DFT results

We ran r2SCAN on the (11-20) surface of Hf2ZrC2N [P-3m1] (9.8 Å film) and found that its average DOS within approximately ±0.2 eV of the Fermi level is 0.280 states/eV per atom.
When the tetragonal Ir4 Ru1 Y5 (110) surface [#123] (7.2 Å thick layer) is calculated with HSE06 (remark: doubtful), the average DOS within approximately ±0.2 eV of the Fermi level is 0.412 states/eV per atom.
We ran r2SCAN on the (11-20) surface of TiNbC [R3m] (4.6 Å film) (remark: doubtful: the k-mesh, or the interpolation on it, may be too coarse) and found that its average DOS within approximately ±0.2 eV of the Fermi level is 1.031 states/eV per atom.
We ran HSE06 on trigonal Pd1 Rh1 [#164] and found that its average DOS within approximately ±0.2 eV of the Fermi level is 1.078 states/eV per atom and its mean Fermi velocity ⟨v_F⟩ is 3.924 10⁵ m/s.
We ran BLYP on the (110) surface of RhZn [Pm-3m] (18.9 Å film) (remark: doubtful: the k-mesh, or the interpolation on it, may be too coarse) and found that its average DOS within approximately ±0.2 eV of the Fermi level is 0.720 states/eV per atom.
We ran PBEsol on inverse Heusler Mn2FeAl [#216] (remark: doubtful) and found that its average DOS within approximately ±0.2 eV of the Fermi level is 1.169 states/eV per atom, its mean Fermi velocity ⟨v_F⟩ is 1.130 10⁵ m/s, its near-E_F spin polarization is 91.33 %, its VRH shear modulus G is 81.20 GPa, its VRH Young's modulus is 211.0 GPa and its C11 is 234.2 GPa.
We ran r2SCAN on the tetragonal Cu1 In2 Pd3 (110) surface [#123] (6.9 Å thick layer) (remark: doubtful) and found that its average DOS within approximately ±0.2 eV of the Fermi level is 0.296 states/eV per atom.
When orthorhombic N1 Zn1 Zr2 [#63] is calculated with HSE06, the average DOS within approximately ±0.2 eV of the Fermi level is 0.371 states/eV per atom.
When the trigonal S1 Sb2 Sc3 (10-10) surface [#164] (13.6 Å thick layer) is calculated with PBEsol, the average DOS within approximately ±0.2 eV of the Fermi level is 0.454 states/eV per atom.
When the (100) surface of LaPd2Ga2 [P4/nmm] (6.6 Å film) is calculated with r2SCAN, the average DOS within approximately ±0.2 eV of the Fermi level is 0.524 states/eV per atom.
We ran PBEsol on the cubic Ir3 V1 (311) surface [#221] (3.4 Å thick layer) and found that its average DOS within approximately ±0.2 eV of the Fermi level is 1.458 states/eV per atom.
When SrNiGa3 [I4mm] is calculated with LDA, the average DOS within approximately ±0.2 eV of the Fermi level is 0.512 states/eV per atom.
When trigonal Mo2 N4 Ru1 Ti1 [#164] is calculated with r²SCAN+D3(BJ)-ATM, the average DOS within approximately ±0.2 eV of the Fermi level is 0.649 states/eV per atom.
When the cubic Ga2 N1 Sc6 (111) surface [#225] (15.0 Å thick layer) is calculated with SOGGA, the average DOS within approximately ±0.2 eV of the Fermi level is 1.012 states/eV per atom.
We ran HSE06 on the hexagonal Mo1 N3 Ta2 (10-10) surface [#189] (13.4 Å thick layer) and found that its average DOS within approximately ±0.2 eV of the Fermi level is 0.346 states/eV per atom.
When the tetragonal Ba1 Ca2 Mg1 (110) surface [#123] (5.5 Å thick layer) is calculated with MS-PBEl, the average DOS within approximately ±0.2 eV of the Fermi level is 1.308 states/eV per atom.
We ran vdW-DF3-opt1 on tetragonal In5 La4 Y1 [#123] and found that its average DOS within approximately ±0.2 eV of the Fermi level is 0.622 states/eV per atom.
When the tetragonal Fe2 Ir1 Zr3 (110) surface [#123] (6.8 Å thick layer) is calculated with LDA, the average DOS within approximately ±0.2 eV of the Fermi level is 1.331 states/eV per atom, the near-E_F spin polarization is -45.02 % and the maximum local spin moment is 1.550 Bohr magnetons.
We ran r2SCAN on a (11-20)-oriented film of Hf1 N1 (approximately 8 Å thick, with Zr on the outermost Hf sites) and found that its average DOS within approximately ±0.2 eV of the Fermi level is 0.327 states/eV per atom.
We ran r2SCAN on the (11-20) surface of YbHg2 [P6/mmm] (9.7 Å film) (remark: doubtful) and found that its average DOS within approximately ±0.2 eV of the Fermi level is 1.301 states/eV per atom.
When monoclinic Nb2 Se6 Ti1 [#12] is calculated with r²SCAN+D3(BJ), the average DOS within approximately ±0.2 eV of the Fermi level is 0.560 states/eV per atom.
When the (110) surface of HfTiCu [P4/nmm] (8.6 Å film) is calculated with HISS, the average DOS within approximately ±0.2 eV of the Fermi level is 0.661 states/eV per atom.
When TiRu3RhAl3 [P4mm] is calculated with HSE06 (remark: doubtful), the average DOS within approximately ±0.2 eV of the Fermi level is 0.305 states/eV per atom.
We ran HSE06 on the tetragonal Al1 Ti5 Zn4 (110) surface [#123] (5.9 Å thick layer) and found that its average DOS within approximately ±0.2 eV of the Fermi level is 0.430 states/eV per atom, its near-E_F spin polarization is 1.34 % and its maximum local spin moment is 1.463 Bohr magnetons.
When the (010) surface of Y2ScZr3N6 [C2/m] (4.9 Å film) is calculated with HISS+SOC, the average DOS within approximately ±0.2 eV of the Fermi level is 0.308 states/eV per atom.
When the (111) surface of Pd2Ni6N [Fm-3m] (8.4 Å film) is calculated with r²SCAN+rVV10, the average DOS within approximately ±0.2 eV of the Fermi level is 1.280 states/eV per atom.
When the rhombohedral Pd2 Sc2 Sn1 (0001) surface [#166] (9.8 Å thick layer) is calculated with r²SCAN+SOC, the average DOS within approximately ±0.2 eV of the Fermi level is 0.724 states/eV per atom.
When hexagonal Pt1 Te2 Ti6 [#189] is calculated with HISS, the average DOS within approximately ±0.2 eV of the Fermi level is 0.363 states/eV per atom.
When the monoclinic Au8 Ga3 Sn2 (100) surface [#12] (6.7 Å thick layer) is calculated with PBEsol (remark: doubtful), the average DOS within approximately ±0.2 eV of the Fermi level is 0.378 states/eV per atom.
When orthorhombic Au1 Hf1 N1 [#59] is calculated with LDA, the average DOS within approximately ±0.2 eV of the Fermi level is 0.158 states/eV per atom.
We ran r2SCAN on a (110)-oriented film of Co1 Rh1 (around 9 Å thick, {100} surface in the parent cubic setting, substitutional Ni on the outermost Co sites) (remark: doubtful) and found that its average DOS within approximately ±0.2 eV of the Fermi level is 1.099 states/eV per atom.
We ran PBEsol on the hexagonal Ni4 Si2 Zr3 (10-10) surface [#189] (10.9 Å thick layer) and found that its average DOS within approximately ±0.2 eV of the Fermi level is 0.928 states/eV per atom.